DFT results

compound	space group	system	method	remark	substitution energy [eV]
rock-salt TiN	-	Sn$_\text{Ti}$ defect, 1/16 substitution	SevenNet-l3i5 (machine-learned potential)	-	6.49
In$_3$GaAs$_3$Bi	Amm2, no. 38	S$_\text{As}$ defect (next to 2 Ga and 2 In), 1/12 substitution	PET-OMat-S (machine-learned potential)	-	-0.18
Ti-Nb-Al compound Ti$_4$Nb$_3$Al$_9$	P4/mmm, no. 123	Zr$_\text{Ti}$ defect (site 3 of 3), 1/8 substitution	LAK	doubtful: it includes the strain energy of another functional's geometry	-0.07
chalcopyrite-type ZnSnSb$_2$	-	S$_\text{Sb}$ defect, 1/16 substitution	MACE-MPA-0 (machine-learned potential)	-	-0.44
Ni$_4$GeSi$_3$	R3, no. 146	As$_\text{Ge}$ defect, 1/4 substitution	r²SCAN	-	0.62
cubic Na$_3$Bi	-	Sb$_\text{Bi}$ defect, 1/8 substitution	PET-OMat-S+D3(BJ) (machine-learned potential)	-	-0.22
Ga$_3$AsP$_2$	P2$_1$, no. 4	Cd$_\text{Ga}$ defect (site 2 of 3), 1/12 substitution	GGA-PBE	doubtful: it includes the strain energy of another functional's geometry	1.32
Ge2Sn	P3m1	P substituting for Sn (site 2 of 2), 1 in 8	PET-OMat-S (machine-learned potential)	-	0.27
hcp Au	P6$_3$/mmc, no. 194	Ag$_\text{Au}$ defect, 1/36 substitution	MACE-MPA-0 (machine-learned potential)	-	-0.17
GaP (gallium phosphide)	R$\bar{3}$m, no. 166	Si$_\text{P}$ defect, +0.75% (0001) epitaxial strain, dopant fraction 1/14	PET-MAD-S 1.6+D3(BJ) (machine-learned potential)	-	0.81
Al4TeSeS2	P3m1	Zn substituting for Al (site 3 of 4), 1 in 16	PBE+rVV10L	doubtful: it includes the strain energy of another functional's geometry	0.94
Zr$_2$Ti$_3$N$_5$ (zirconium titanium nitride)	R$\bar{3}$m, no. 166	Hf$_\text{Zr}$ defect, 1/8 substitution	r²SCAN	-	0.00
MgZnSSe	P3m1, no. 156	Cl$_\text{Se}$ defect, 1/9 substitution	MACE-MPA-0+D3(BJ) (machine-learned potential)	-	-0.27
SiGe	R$\bar{3}$m, no. 166	C$_\text{Ge}$ defect, 1/14 substitution	optB88-vdW	doubtful: it includes the strain energy of another functional's geometry	1.37
TiMo$_3$Al$_2$C$_2$ (titanium molybdenum aluminum carbide)	P3m1, no. 156	N$_\text{C}$ defect (next to 3 Mo and 3 Ti), 1/8 substitution	PET-OMat-S (machine-learned potential)	-	-0.99
Ti-Nb-Cu-Al compound TiNbCuAl$_5$	P4/mmm, no. 123	Zr$_\text{Nb}$ defect, 1/4 substitution	PET-OMat-S (machine-learned potential)	-	-0.15
YSc$_4$N$_5$ (yttrium scandium nitride)	R$\bar{3}$m, no. 166	C$_\text{N}$ defect (site 1 of 3), 1/15 substitution	RPBE	doubtful: it includes the strain energy of another functional's geometry	3.90
Ba$_2$CuHgS$_4$ (barium copper mercury sulfide)	P4/mmm, no. 123	As$_\text{S}$ defect (5-fold site), 1/16 substitution	revPBE	doubtful: it includes the strain energy of another functional's geometry	2.01
w-InN	-	Pb$_\text{In}$ defect, 1/18 substitution	DFT-LDA	doubtful: it includes the strain energy of another functional's geometry	1.90
Zr$_3$TiO$_8$ (zirconium titanium oxide)	Fmm2, no. 42	Cl$_\text{O}$ defect (3-fold site), 1/16 substitution	GGA-PBE	doubtful: it relaxed to a cell whose proportions differ from the given one's by over 8%	4.02
hexagonal ReB$_2$	-	C$_\text{B}$ defect, 1/16 substitution	rSCAN	doubtful: it includes the strain energy of another functional's geometry	1.61
2H-SiC	-	B$_\text{C}$ defect, 1/18 substitution	GGA-PBE	doubtful: it includes the strain energy of another functional's geometry	2.22
Zn$_2$BiNbN$_4$ (zinc bismuth niobium nitride)	Pm, no. 6	Sn$_\text{Bi}$ defect, ε$_{biaxial}$ = -0.75%, strain plane (010) in the ordered-cell basis, doping level 1/4	GGA-PBEsol	-	-0.58
BN	-	Ge$_\text{N}$ defect in a sheet, 1/16 substitution	SevenNet-0 (machine-learned potential)	-	7.02
Li-Rh-Al compound LiRhAl$_2$	Fm$\bar{3}$m, no. 225	Si$_\text{Al}$ defect, 1/16 substitution	BLYP	doubtful: it includes the strain energy of another functional's geometry	0.86
Mn$_2$AlB$_2$ MAB phase	-	Br$_\text{B}$ defect, 1/10 substitution	GGA-PBE	-	8.24
Hf$_2$TiC$_3$ (hafnium titanium carbide)	P2/m, no. 10	vanadium atom occupying a Ti lattice site, 1/4 substitution	PET-OMAD-S (machine-learned potential)	-	1.03
Na$_3$AsS$_4$	I$\bar{4}$3m, no. 217	Si$_\text{As}$ defect, 1/4 substitution	PET-OMat-S (machine-learned potential)	-	-1.17
Mn	Fm$\bar{3}$m, no. 225	Ni$_\text{Mn}$ defect, 1/27 substitution	WC	doubtful: it includes the strain energy of another functional's geometry	0.00
Fe-Co-Ni compound FeCoNi	I4mm, no. 107	Ga$_\text{Fe}$ defect, 1/9 substitution	GGA-PBE	-	-0.57
Ge$_2$SbAuTe$_5$	P3m1, no. 156	Bi$_\text{Ge}$ defect (site 1 of 2), 1/8 substitution	PET-OMat-S (machine-learned potential)	doubtful: it includes the strain energy of another functional's geometry	-0.05
ZrO$_2$ (zirconium oxide)	P4$_2$/nmc, no. 137	La$_\text{Zr}$ defect, 1/8 substitution	revTPSS	doubtful: it includes the strain energy of another functional's geometry	2.90